Calculated properties

1. CaNi2As2 in I4/mmm, (114) slab, without spin polarization: r²SCAN+rVV10 surface energy γ 1.1 J/m^2